Computed values

crystal  symmetry  functional  shear modulus (VRH average) [GPa]  Young's modulus (Voigt–Reuss–Hill average) [GPa]  νH  polycrystalline P-wave velocity [km s⁻¹]  shear sound speed (polycrystalline) [km s⁻¹]  Debye temperature derived from elastic moduli [K]
B1 Cl4 Na1  Cmcm, no. 63  PET-MAD-S 1.6 (machine-learned potential)  4.47  11.90  0.332  2.955  1.483  171.9